Calculated properties

crystal	space group	system	theory	remark	electron effective mass [m_0]
TiZrO4	C2/m	+3% uniaxial strain along [001], other dimensions held	PBEsol	doubtful	2.97
TlSbP2S6	P21, no. 4	-	GLLB-SC	-	1.43
Ga3Al3Sb2PAs3	Cm, no. 8	+3% uniaxial strain along [100]	SCAN	-	0.22
CsNaCd2P2	P4mm, no. 99	-	PBEsol	doubtful: the gap is so narrow that the bands may be inverted	0.07
Na2CdBr4	Cmmm, no. 65	-	LDA	-	0.32
SnO	I4/m, no. 87	-	rev-vdW-DF2	-	0.67
ordered Hf0.75Zr0.25O2	P-4m2, no. 115	-3% biaxial strain in the (001) plane, other dimensions held	vdW-DF-C09	-	1.06
NaBaLaBr6	P3, no. 143	-1% biaxial strain in the (0001) plane	HSE06	doubtful: the differences between the cells may be largely numerical noise or rounding	1.32
La2Y2O4I3Br	I4mm	-	OFR2	-	0.91
tetragonal LaVO4	-	-1% uniaxial strain along [100]	SOGGA	-	1.17
PbTiAs2O8	C2/m, no. 12	+4.5% biaxial strain in the (010) plane, other dimensions held	HSE06	doubtful	1.29
delafossite CuGaO2	R-3m, no. 166	+3.38% shear strain between [1-100] and [0001]	HSE06	-	0.46
BaZnO2	P3121, no. 152	-0.8% biaxial strain in the (10-10) plane	r2SCAN	-	0.39
brannerite-type ZnV2O6	-	-	HLE16	doubtful	2.14
SrTiF6	R-3m, no. 166	-	vdW-DF2	-	5.55
Au2CdGeS3Se	Cm, no. 8	-	BLYP	-	0.30
La2TiN2S2	I4/mmm, no. 139	-	r2SCAN	doubtful	0.28
ZrSO	Pnma, no. 62	-	r²SCAN+rVV10	doubtful	2.44
RbAu2As	Cmcm, no. 63	-	r2SCAN	-	0.20
MgGeP2	I-42d, no. 122	+3% biaxial strain in the (001) plane	r2SCAN	-	0.37
SrCaAg2O4	C2/m, no. 12	-	PBEsol+D3(BJ)	-	0.45
In3GaTe4	-	sheet, +1.5% uniaxial strain along a shortest lattice vector	PBEsol	-	0.18
C7H5BrS2	P21, no. 4	-	HSE06+D3(BJ)	doubtful	3.31
BaCu2O2	I41/amd	-	PBEsol	-	0.34
BeCd4S5	I-4, no. 82	+1.5% biaxial strain in the (001) plane	HSE06	-	0.20
AsCl5	C2/m, no. 12	at 0.5 GPa	TASK	-	0.71
Cs2AuI3Br2	P-1, no. 2	-	r2SCAN	doubtful	0.11
Mg2MoO5	C2, no. 5	-	PBEsol	doubtful	2.76
LuInH4F2	I4/mmm, no. 139	-	HSE06	-	0.33
C4H12Cl2PtS2	P21/c, no. 14	at 1.5 GPa	vdW-DF-C09	doubtful	1.51
MgGa2Se4	P-42m	-	MS-B86bl	-	0.18
CdZnTe2	Pna21	-3.6% uniaxial strain along [001]	PBEsol	-	0.08